formula, case, theory, remark, stable charge with the Fermi level at the VBM of amorphous In2O3 [e], stable charge with the Fermi level at the CBM of amorphous In2O3 [e]
substitutional N on an O site with added H near the amorphous HfO2/amorphous In2O3 interface, distance from interface 1 into the amorphous In2O3: 0.6 Å, HISS, one site in one model; shallow levels aren't counted; the passivant doesn't stay bonded at the defect; includes a wider rearrangement of the stack; a more oxidized form may be more stable; its depth differs with its charge, 6, 0.00